{"compound": "gas-phase reaction Cr(CO)5(N2) → Cr(CO)5 + N2", "method": "a collision-limit estimate on PBE0-D3(BJ)", "remark": "not checked against measurements", "log10 of an upper bound on the high-pressure rate constant in s⁻¹ at 200 °C": 7.4, "log10 of an upper bound on the high-pressure rate constant in s⁻¹ at 300 °C": 9.2, "log10 of an upper bound on the high-pressure rate constant in s⁻¹ at 400 °C": 10.4}
{"compound": "gas-phase dissociation TiCpMe⁻ → TiMe⁻ + Cp", "method": "ωB97M-V//ωB97X-D3(BJ)", "remark": "not checked against measurements; a ground state's spin is unsure; more diffuse functions might bind the anion more", "E_diss at 0 K [eV]": 3.72}
{"compound": "amorphous InGaZnO4 cooled from the melt at 270 K/ps", "system": "Zn atom (bonded to 4 O; 2.68 Å from the defect) at interstitial H (charge +1; as a hydroxyl; nearest metals Zn at 2.2 Å, Ga at 2.4 Å, Zn at 2.6 Å, Zn at 2.7 Å and In at 2.7 Å)", "method": "DFT-r2SCAN", "remark": "not checked against measurements; a learned potential made the glass; without the cell's charged background, about 0.2 eV higher per unit of positive charge; with the core hole its sign may differ", "initial-state Zn 1s core-level shift (CLS) from the mean Zn binding energy in the defect-free film [eV]": 0.16, "initial-state Zn 1s core-level binding energy shift relative to the same atom in the defect-free structure [eV]": 0.10}
{"compound": "reaction SiClOC(CH3)(CHC(CH3)(O))* → acac* + SiCl* on Ni/Si-terminated NiSi(010) (axes b < a < c)", "system": "acac: acetylacetonate", "method": "RPBE//rev-vdW-DF2", "activation barrier relative to the adsorbed reactant [eV]": 0.23}
{"compound": "substrate-free ZrO2 film 6 cation layers thick, cut parallel to the (010) plane of the antipolar Pbca crystal", "system": "hkl for a 10.1 × 5.3 × 5.1 Å cell, ε_biax = +1.5%, bare", "method": "r2SCAN+rVV10", "remark": "not checked against measurements", "xx component of the bulk stress tensor at equal strain (x along the 5.16 Å in-plane cell vector, positive for tension) [GPa]": 6.14, "in-plane σ_bulk perpendicular to the 5.16 Å cell edge at the same strain (σ > 0 in tension) [GPa]": 5.73, "magnitude of the in-plane shear stress along the 5.16 Å cell edge in the bulk crystal at the same strain [GPa]": 0.00, "tensile (+) or compressive (−) surface stress along the cell's 5.16 Å axis [N/m]": -2.07, "surface stress f_⊥ (perpendicular to the 5.16 Å cell edge, positive for tension) [N/m]": -3.76, "magnitude of the surface shear stress along the 5.16 Å cell edge [N/m]": 0.01}
{"compound": "fcc rhodium (100) surface with 7.8 hydrogen atoms per square nanometer, deposited at random sites and annealed", "system": "averaged over 2 configurations, surface cell area 116 Å²", "method": "LAK + Boltzmann transport", "remark": "the same calculation in r2SCAN missed its lab check", "surface diffuseness 1 − p (0 = fully specular)": 0.495, "surface-scattering contribution to the resistivity–thickness product per surface, thick-film limit [μΩ cm nm]": 3.27}
{"compound": "reaction AlI* + H* → Al* + HI* on Al-terminated γ-TiAl(110)", "method": "r2SCAN+rVV10//rev-vdW-DF2", "remark": "this method puts whole depositions too far uphill; the slab's lower magnetic state isn't used", "ΔE_r (each adsorbed species calculated separately) [eV]": 2.76}
{"compound": "amorphous 2:3:1 indium-gallium-zinc oxide", "system": "In atom (bonded to 6 O; 3.90 Å from the defect) at interstitial H (charge -1; as H on metal; nearest metals In at 1.8 Å, In at 2.1 Å, Ga at 2.9 Å, In at 3.0 Å and Ga at 3.4 Å)", "method": "LAK on r2SCAN geometries", "remark": "such values missed their lab check, which had only other elements; a learned potential made the glass; usually not the lowest form at this charge; the sign means little, as η is near 1", "¹¹⁵In NQCC (C_Q) [MHz]": -229}
{"compound": "tantalum heminitride (Ta2N)", "space_group": "P-31m", "system": "Co diffusing by the vacancy mechanism, Ta sublattice, paired with V_Ta, rich limits at the elemental references or the onset of spontaneous vacancy formation, other compounds not considered", "method": "RPBE on r2SCAN geometries", "remark": "the same calculation in r2SCAN missed its lab check; a lower path may be missing; diffusion in real samples may be far faster", "Ta-rich activation energy for diffusion via equilibrium vacancies [eV]": 4.85, "N-rich activation energy for diffusion via equilibrium vacancies [eV]": 3.68}
{"compound": "interstitial H in amorphous In-Ga-Zn oxide (In:Ga:Zn = 2:1:2)", "system": "161-atom sample no. 3, Fermi level at the conduction band minimum, against ½H2", "method": "DFT-r2SCAN", "remark": "a learned potential made the glass; not checked against measurements; the trap may ionise in a larger cell", "minimum E_form over sites (q = -1, hydroxyl next to 2 trapped electrons) [eV]": 0.70}
{"compound": "W substituting for Al at the Σ3 (112)[1-10] symmetric tilt grain boundary in CsCl-type RhAl", "system": "one solute atom per 0.87 nm²", "method": "RPBE", "remark": "not checked against measurements", "Δ(2γ_int) per solute atom in the Rice-Wang model, solute in the as-cleaved position (negative = embrittling) [eV]": 0.65}
{"compound": "gas-phase reaction RhI3 → RhI2 + I", "method": "a collision-limit estimate on CCSD(T)//PBE0-D3(BJ)", "remark": "not checked against measurements; a ground state's spin is unsure; a large T1 diagnostic; the program warned about an electronic state", "log10 of an upper bound on the high-pressure rate constant in s⁻¹ at 200 °C": -5.2, "log10 of an upper bound on the high-pressure rate constant in s⁻¹ at 300 °C": -1.4, "log10 of an upper bound on the high-pressure rate constant in s⁻¹ at 400 °C": 1.2}